According to DFT-PBEsol, Ba4BiTe2I (space group I4/mmm, No. 139) (remark: doubtful) has a conduction-band effective mass of 0.29 m₀.
At the DFT (r2SCAN) level, MgHgZnCdS4 (space group Cm, No. 8) shows a directional harmonic mean hole mass ⟨1/mh*⟩⁻¹ of 0.376 m₀.
At the RPA@PBEsol level, Cu2MnGa (space group Fm-3m, No. 225) (remark: doubtful: it includes the strain energy of another functional's geometry) shows a formation energy of -0.13 eV/atom.
At the DFT-PBEsol level, YCu3P2 (space group P-3m1, No. 164) shows a density of states within about 0.2 eV of the Fermi energy of 0.087 states/eV per atom.
At the PET-OMAD-S (machine-learned potential) level, Zn7Al (space group Fm-3m, No. 225) shows an average volume per atom of 14.4 Å³/atom.
According to DFT (r2SCAN), Y4SnN5 (space group I4/m) has a theoretical density of 6.178 g cm⁻³, a mean NN distance of 2.390 Å, an a of 7.769 Å, a lattice constant c of 4.848 Å and a Sn-site bond length averaged over the 6 nearest neighbours of 2.505 Å.
At the WC level, PtPd3 (space group Cmmm, No. 65) shows a density of states within about 0.2 eV of the Fermi energy of 1.973 states/eV per atom and a mean Fermi speed of 2.741 10⁵ m/s.
According to PET-OMAD-S (machine-learned potential), D022 vanadium trialuminide has an average volume per atom of 14.4 Å³/atom.